First-principles data

formula	symmetry	method	result
IrNi$_{3}$Zr$_{2}$	#166	vdW-DF-C09	calculated bandgap energy 0.0 eV
FeS$_{4}$V$_{2}$	#12	SevenNet-l3i5 (machine-learned potential)	E$_{form}$ -0.8 eV/atom
Cs$_{2}$F$_{5}$In	#123	HSE06+BSE	ground-state direct-exciton binding energy 2.255 eV; E$_{opt}$ (first bright exciton) 5.204 eV; index of refraction n at a wavelength of 589 nm accounting for electron-hole attraction 1.537
CoMn$_{2}$Ni$_{3}$Pt$_{2}$	#38	PET-OMat-S (machine-learned potential)	atomic volume 13 Å³/atom
SrCa3Po4	Pm-3m	r²SCAN	onset of the high-absorption region (α ≥ 10/μm) 2.805 eV; power reflection coefficient at 589 nm 24.33 %; refractive index at a wavelength of 589 nm 2.947; k (589 nm) 0.002; refractive index at a wavelength of 193 nm 1.401; k (193 nm) 2.436
InSSc$_{2}$	#166	LDA	E$_{form}$ -1.4 eV/atom
Ga$_{2}$Sb$_{2}$Se$_{3}$Te$_{3}$	#10	LDA	mean density of states in a window of roughly ±0.2 eV centred on E$_{F}$ 0.368 states/eV per atom
CdF$_{6}$Tl$_{2}$Zn	#225	AM05	bulk modulus B$_{0}$ 70 GPa